DFT results

Formula  Space group  Method  Result
VCrCsO₃F₃  Pnma  r2SCAN+U  calculated density 4.39 g/cc; energy above the lowest-energy combination of other phases -10 meV atom⁻¹
GaSc  Pm-3m  r2SCAN+rVV10  calculated density 5.17 g/cc; energy above the lowest-energy combination of other phases 44 meV atom⁻¹; crystal binding energy relative to isolated atoms 4.27 eV per atom; total density of states (TDOS) at EF 0.39 per eV per atom
PdNiMgSb  P4/nmm  DFT-r2SCAN  calculated density 8.22 g/cc; energy above the lowest-energy combination of other phases 107 meV atom⁻¹; crystal binding energy relative to isolated atoms 3.64 eV per atom; total density of states (TDOS) at EF 0.38 per eV per atom
cubic MnSrO₃  -  DFT-r2SCAN  calculated density 5.80 g/cc; energy above the lowest-energy combination of other phases 39 meV atom⁻¹; crystal binding energy relative to isolated atoms 5.29 eV per atom